## Pt2SeO (space group P4/mmm)
r²SCAN results
formation energy: 0.34 eV per atom

## Ti2Mn2Ir2AlGe (space group P-4m2)
r²SCAN results
formation energy: -0.62 eV per atom

## orthorhombic Co6NbTi5 (space group Cmmm, No. 65)
GGA-PBEsol results
formation energy: -0.34 eV per atom

## YInAl2O6 (space group Cm)
GGA-PBEsol results
formation energy: -2.71 eV per atom